DFT results

Crystal	Symmetry	Case	Method	Remark	Result
SnInZn₂Ba	#129	(100)-oriented surface, 9.3 Å film	HISS	-	WF 3.58 eV
NiLaSrO₄	#107	-	HSE	-	N(E) within ~0.2 eV of EF 0.097 states/eV per atom; spin polarization near EF 100 %; maximum spin magnetic moment on a single atom 1.201 μB
NiPS	#29	neutral Ni vacancy defect, 24-atom cell, from the pure elements	rSCAN	doubtful: it includes the strain energy of another functional's geometry	E_form 2.34 eV
Nb12Pd3In	Pmmm	-	GGA-PBEsol	-	N(E) within ~0.4 eV of EF 1.083 states/eV per atom
PtCaAs	#187	(112̄0)-oriented surface, 4.2 Å film	r2SCAN+SOC	-	WF 3.74 eV
Sn₂Ba₃	#96	(100)-oriented surface, 9.8 Å film	vdW-DF3-opt1	-	calculated band gap 0.00 eV
IrAu8	I4/mmm	(110) surface, 6.1 Å film	r²SCAN	-	mean nearest-neighbour distance 2.819 Å; separation of the film's two opposite outermost atomic planes 3.980 Å; minimum distance between any two atoms 2.813 Å
SnFe₂Mn	#166	-	GGA-PBEsol	doubtful	N(E) within ~0.4 eV of EF 0.946 states/eV per atom; maximum spin magnetic moment on a single atom 2.745 μB